| compound | space group | system | method | remark | result |
|---|---|---|---|---|---|
| tetragonal Cs2Cd2F4BrCl | I4mm, no. 107 | - | GGA-PBEsol | without LO-TO splitting | top zone-centre optical mode 402 cm^-1 |
| cubic ZrCoAs | F-43m, no. 216 | +2.4% biaxial strain in the (001) plane | SCAN0 | - | cell volume per atom 16.3 Å³ per atom |
| tetragonal Co2Pt8ZnCd | I4/mmm, no. 139 | at 5 GPa | r2SCAN meta-GGA | - | cell volume per atom 14.4 Å³ per atom |
| LaAg4 | I4/mmm | - | vdW-DF-C09 | - | enthalpy of formation -0.14 eV atom⁻¹ |